Computed values

1. Y2Pt4InSi3 in P-4m2: r²SCAN cell volume per atom 18 Å^3/atom
2. CrMn2Zn in P4/mmm: r²SCAN orbital-resolved DOS at E_F for Cr 3d (eV⁻¹ per Cr atom) 0.73, orbital-resolved DOS at E_F for Mn 3d (eV⁻¹ per Mn atom) 0.37, orbital-resolved DOS at E_F for Zn 3d (eV⁻¹ per Zn atom) 0.011
3. Y6GeSe2S3 in C2/m: r²SCAN electronic density of states at the Fermi level N(E_F) 0.36 per eV per atom
4. Sr2TiMoO6 in C2/m: r2SCAN+U absolute value of the nuclear quadrupole coupling constant of titanium 12.6 MHz, highest NQR transition frequency for Ti 2.68 MHz, main component V_zz of the EFG tensor at Mo -10.8 ×10²¹ V/m², η_Q(Mo) 0.02, absolute value of the nuclear quadrupole coupling constant of molybdenum 5.72 MHz, highest NQR transition frequency for Mo 1.72 MHz
5. Ti5Ir6Cu in Immm: r²SCAN average QTAIM charge of Ti 1.59 e, average QTAIM charge of Ir -1.34 e, average QTAIM charge of Cu 0.09 e
6. K2Ni2TeO6 in C2/m: r2SCAN+U average QTAIM charge of K 0.86 e, average QTAIM charge of Ni 1.30 e, average QTAIM charge of Te 3.33 e, average QTAIM charge of O -1.27 e
7. Rb2Co(SO4)2·6H2O in P2_1/c: r2SCAN+U ΔH_f -1.4 eV per atom
8. Na3B3O4(OH)4 in Cc: r²SCAN B_0 48 GPa